Computed values

A neutral Au-on-In antisite in Au2InAl3 [P-4m2] (24-atom cell, from the pure elements) was studied in r2SCAN, where its formation energy equals 0.40 eV. A neutral In vacancy (site 3 of 6) in a sheet of In6Ga2TeSe7 (32-atom cell, from the pure elements) was studied in HSE06 (remark: doubtful: it includes the strain energy of another functional's geometry), where its formation energy equals 2.59 eV. A neutral missing Mg atom (V_Mg) in Mg₂Pt₃Si (magnesium platinum silicide) [R3̄m, No. 166] (24-atom cell, from the pure elements) was studied in vdW-DF3-opt2, where its formation energy equals 1.84 eV. The neutral H interstitial (Hᵢ) in VMoPt₁₄ intermetallic [P4/mmm, No. 123] (32-atom cell, from the pure elements) was studied in PBEsol, where its formation energy equals 0.38 eV. Within TM, a neutral Sc vacancy (site 2 of 3) in Sc3MoN4 [P2/c] (32-atom cell, from the pure elements) (remark: doubtful: it includes the strain energy of another functional's geometry) is found to have a formation energy of 5.45 eV. Within PET-OMAD-S (machine-learned potential), a neutral Zn-on-Ge antisite (Zn_Ge) (site 1 of 2) in Ge3 In2 N8 Zn3 [Cmm2, No. 35] (32-atom cell, from the pure elements) is found to have a formation energy of 0.20 eV. Within WC, a neutral missing N atom (V_N) (next to 3 Al and 1 Ga) in Al1 Ga2 N2 P1 [P3m1, No. 156] (24-atom cell, from the pure elements) (remark: doubtful: it includes the strain energy of another functional's geometry) is found to have a formation energy of 4.47 eV. Within PBEsol, a neutral Cl interstitial (Clᵢ) in Cl4 Cs2 F2 Se1 [I4/mmm, No. 139] (36-atom cell, from the pure elements) (remark: doubtful) is found to have a formation energy of 0.86 eV.